Bi2RuFeO6 [R3], +3% biaxial strain in the (0001) plane / TPSS / net spin moment 0.38 Bohr magnetons per atom
ordered Ta0.5Nb0.5C [P-6], with the lattice vectors of TaNbN2 / DFT-PBEsol / average nearest-neighbor distance ⟨d_NN⟩ 2.116 Å / average C-site bond length (5 nearest neighbors) 2.132 Å